Computed values

Calculations on the (Mn_Ga + Fᵢ) complex in gallium nitride (net charge -1, S = 2 spin state, roughly Cs-symmetric) with HSE06 yield a net spin on all the F atoms of 0.01 electrons, a net spin on all the Ga atoms of 0.08 electrons, a net spin on all the Mn atoms of 3.78 electrons and a net spin on all the N atoms of 0.13 electrons.

With ωB97M-V//r²SCAN+rVV10 with a CCSD(T) cluster correction, we obtain for the etch step (*O)2SiF2 + Cl(g) → (*O)SiClF2 + *O• (Cl• breaking the Si-O back bond, from the Si side; once the site has reacted with 1 HF) on a-SiO₂ with an areal fluorine density of 4.1×10¹⁴ cm⁻² (bonded neighbors of one Si in the initial state: F (1.56 Å), F (1.57 Å), O (1.60 Å), O (1.60 Å), lateral cell area 1.45 nm²) (remark: not checked against measurements; one patch of a glass that a learned potential made; one site of one small amorphous model; the surface is metastable, as it has a lower form; without the halogen atom's spin-orbit coupling) an adsorption energy before reaction (negative if bound) of -0.30 eV.